Relaxed structures from a DFT study of the aqueous equilibrium [Sn(C2H4NO2)(H2O)2]⁺ ⇌ [Sn(C2H4NO2)(OH)(H2O)] + H⁺; ligand, in any protonation state: glycinate

They can include metastable forms and fragments. Learned potentials proposed many of the starting structures.

A dissolved species (2 C, 5 H, 1 N, 3 O and 1 Sn atoms, singlet), relaxed in B3LYP-D4 in a continuum of water:
12
pbc="F F F"
Sn -0.493 1.249 -1.622
N 0.819 -0.479 -0.723
C 0.257 -0.933 0.56
C -1.25 -0.682 0.66
O -1.765 0.153 -0.182
O -1.898 -1.252 1.545
H 1.789 -0.17 -0.611
H 0.835 -1.247 -1.402
H 0.452 -2 0.737
H 0.725 -0.365 1.378
O 0.231 2.396 -0.043
H 0.298 3.33 -0.295

A dissolved species (2 C, 7 H, 1 N, 4 O and 1 Sn atoms, singlet), relaxed in B3LYP-D4 in a continuum of water:
15
pbc="F F F"
Sn -1.41 -0.91 0.381
N 0.793 -0.486 -0.335
C 1.548 0.279 0.67
C 1.037 0.038 2.093
O -0.132 -0.486 2.215
O 1.749 0.382 3.049
H 0.778 0.003 -1.233
H 1.237 -1.393 -0.506
H 1.424 1.354 0.469
H 2.623 0.054 0.633
O -1.721 1.156 0.331
O -1.52 -0.676 -2.365
H -2.547 1.367 -0.131
H -2.399 -0.948 -2.673
H -1.461 0.265 -2.598

A dissolved species (2 C, 7 H, 1 N, 4 O and 1 Sn atoms, singlet), relaxed in B3LYP-D4 in a continuum of water:
15
pbc="F F F"
Sn 2.9 -0.624 0.182
N -2.489 0.255 -1.071
C -1.373 0.856 -0.297
C -0.108 0.008 -0.398
O -0.112 -1.023 -1.088
O 0.879 0.468 0.27
H -3.334 0.84 -1.018
H -2.245 0.147 -2.065
H -1.686 0.944 0.752
H -1.181 1.863 -0.691
O 2.165 -2.014 1.57
O 3.422 0.532 1.85
H 1.886 -2.829 1.127
H 4.012 1.259 1.595
H -2.735 -0.681 -0.718

A dissolved species (2 C, 5 H, 1 N, 3 O and 1 Sn atoms, singlet), relaxed in B3LYP-D4 in a continuum of water:
12
pbc="F F F"
Sn -2.065 0.5 0.649
N -0.586 -0.965 -0.463
C 0.742 -0.344 -0.579
C 0.668 1.184 -0.621
O -0.423 1.73 -0.193
O 1.646 1.826 -1.019
H -0.531 -1.867 0.018
H -0.98 -1.152 -1.39
H 1.288 -0.701 -1.464
H 1.337 -0.605 0.311
O -1.031 0.207 2.424
H -0.065 0.187 2.327

A dissolved species with 12 outer waters (2 C, 31 H, 1 N, 16 O and 1 Sn atoms, singlet), relaxed in B3LYP-D4 in a continuum of water:
51
pbc="F F F"
Sn 0.493 -2.022 0.677
N 1.999 -0.396 0.018
C 2.977 -0.065 1.066
C 2.389 -0.191 2.47
O 1.424 -1.022 2.608
O 2.88 0.478 3.399
H 1.493 0.464 -0.238
H 2.5 -0.719 -0.825
H 3.381 0.948 0.932
H 3.819 -0.773 1.012
O -1.004 -0.529 0.925
O 0.013 -1.801 -1.764
H -1.733 -0.908 1.442
H -0.925 -2.048 -1.988
H 0.246 -0.993 -2.297
O -0.387 -0.986 4.661
H -1.25 -1.043 4.224
H 0.271 -1.058 3.927
O 0.611 1.649 4.599
H 0.131 0.816 4.799
H 1.491 1.321 4.313
O -0.686 2.364 -2.271
H -1.123 3.056 -2.789
H -1.398 1.911 -1.74
O -2.759 3.026 1.245
H -1.928 2.675 1.656
H -3.451 2.88 1.907
O 1.92 -3.539 -2.689
H 2.013 -4.265 -2.055
H 1.162 -3 -2.352
O 3.719 -1.514 -2.134
H 3.753 -0.951 -2.922
H 3.138 -2.27 -2.39
O -2.424 1.071 -0.692
H -2.695 1.765 -0.045
H -1.86 0.446 -0.155
O -2.511 -2.586 -2.283
H -2.628 -2.907 -3.19
H -3.176 -1.856 -2.177
O 0.797 0.312 -3.232
H 0.628 0.159 -4.174
H 0.249 1.1 -2.992
O 1.18 2.505 -0.176
H 0.532 2.58 -0.907
H 0.637 2.362 0.632
O -4.235 -0.504 -1.927
H -3.644 0.122 -1.431
H -4.955 -0.715 -1.313
O -0.419 1.879 2.005
H -0.588 0.945 1.708
H -0.066 1.827 2.923

A dissolved species with 12 outer waters (2 C, 29 H, 1 N, 15 O and 1 Sn atoms, singlet), relaxed in B3LYP-D4 in a continuum of water:
48
pbc="F F F"
Sn -1.498 -1.413 0.44
N -0.138 -2.487 -1.173
C 1.065 -1.693 -1.432
C 0.799 -0.201 -1.266
O -0.219 0.137 -0.551
O 1.571 0.622 -1.784
H 0.101 -3.455 -0.909
H -0.72 -2.509 -2.023
H 1.478 -1.869 -2.436
H 1.844 -1.956 -0.699
O 0.007 -1.725 1.885
H 0.804 -1.159 1.756
O 0.824 -4.216 2.287
H 0.504 -3.274 2.16
H 0.223 -4.604 2.942
O 0.642 2.334 1.801
H 0.749 2.934 2.554
H -0.263 1.941 1.895
O 2.19 0.033 1.669
H 2.749 -0.03 2.457
H 1.706 0.886 1.769
O -2.059 2.106 -1.148
H -1.297 1.537 -0.903
H -1.653 2.907 -1.552
O -0.617 4.29 -2.116
H -0.858 5.129 -1.695
H 0.159 3.954 -1.596
O -0.982 -0.625 4.116
H -1.65 -1.213 4.501
H -0.59 -1.136 3.351
O 1.421 3.131 -0.722
H 1.477 2.239 -1.151
H 1.111 2.931 0.193
O -1.668 -1.643 -3.551
H -2.174 -2.139 -4.21
H -2.315 -1.008 -3.156
O -1.712 1.004 2.059
H -2.575 1.443 2.087
H -1.616 0.52 2.916
O 3.906 4.312 -0.62
H 3.012 3.892 -0.67
H 3.898 4.987 -1.314
O -3.446 0.14 -2.423
H -2.966 0.902 -2.008
H -3.887 -0.303 -1.682
O 0.553 -5.225 -0.232
H 0.678 -4.922 0.703
H 1.433 -5.508 -0.522

A dissolved species with 12 outer waters (2 C, 33 H, 1 N, 17 O and 1 Sn atoms, singlet), relaxed in B3LYP-D4 in a continuum of water:
54
pbc="F F F"
Sn -0.07 -0.931 -1.321
N 1.789 0.361 -2.068
C 2.52 0.981 -0.957
C 2.388 0.189 0.339
O 1.489 -0.726 0.379
O 3.118 0.478 1.304
H 1.474 1.069 -2.735
H 2.397 -0.278 -2.588
H 2.101 1.979 -0.761
H 3.589 1.112 -1.183
O -0.848 0.944 -0.739
O -0.668 -0.129 -3.956
H -1.787 0.847 -0.486
H -1.633 -0.101 -4.04
H -0.367 0.794 -4.148
O -1.641 -1.531 1.109
H -2.37 -0.895 0.926
H -1.937 -2.41 0.786
O -3.383 0.526 0.534
H -4.328 0.48 0.33
H -3.277 1.226 1.229
O -2.128 -4.06 0.066
H -2.69 -4.699 0.531
H -2.47 -4.038 -0.842
O 0.667 -4.554 0.271
H -0.295 -4.388 0.181
H 0.967 -3.954 0.997
O 0.233 2.437 -4.369
H 1.171 2.537 -4.589
H 0.121 2.845 -3.468
O -0.138 2.245 1.523
H -0.31 1.679 0.722
H 0.353 1.684 2.174
O 2.233 -3.794 -1.871
H 1.62 -4.044 -1.136
H 1.659 -3.405 -2.547
O 1.231 4.236 0.254
H 0.949 5.091 0.613
H 0.775 3.557 0.814
O 1.636 -2.801 2.157
H 0.947 -2.535 2.801
H 1.663 -2.029 1.542
O 1.229 0.737 3.38
H 1.969 0.486 2.786
H 0.672 -0.069 3.467
O -0.348 3.299 -1.899
H -0.559 2.418 -1.481
H 0.255 3.73 -1.255
O -2.709 2.378 2.409
H -1.756 2.407 2.129
H -3.045 3.275 2.259
O -0.434 -1.492 3.508
H -0.982 -1.502 2.678
H -1.044 -1.659 4.241
